Computed values

## Sc$_{3}$C$_{2}$ in R$\bar{3}$m, pressure: 15 GPa
DFT-LDA results
calculated band gap: 0.0 eV

## Tl$_{2}$PbSe$_{3}$ in P$\bar{1}$, lattice fixed to that of Tl$_{2}$GeSe$_{3}$
optB88-vdW results
calculated band gap: 0.0 eV